Simulation summary

| Formula | Symmetry | Case | Theory | Remark | Result |
|---|---|---|---|---|---|
| ordered Sn0.2Si0.8 | I41/amd, no. 141 | - | GGA-PBEsol | - | volume per atom 23 Å³/atom |
| ScPo | P63/mmc | - | r²SCAN | - | mean density of states in a window of roughly ±0.2 eV centred on E_F 0.916 states/eV per atom |
| FeCo3 | P4/mmm | - | SevenNet-l3i5 (machine-learned potential) | not the ground state | volume per atom 11 Å³/atom |
| SnB2VO6 | R-3, no. 148 | -2.4% [0001] uniaxial strain | PBEsol+U | - | magnetic moment per atom 0.1 μB/atom |
| VClBr3 | Pmn21 | at 2 GPa | r2SCAN+D3(BJ) | - | DOS spin polarization near E_F 100 % |
| AgPdSc2 | Fm-3m, no. 225 | - | HSEsol | - | calculated E_gap 0.0 eV |
| InGa5P6 | Pmm2 | +2.25% shear strain between [100] and [010] | GFN1-xTB (tight binding) | - | E_strain 0.925 meV/atom; τ_shear 0.582 GPa |
| GaSc2YN4 | Cm, no. 8 | - | r²SCAN | - | calculated lowest direct band-gap energy E_dir 1.786 eV |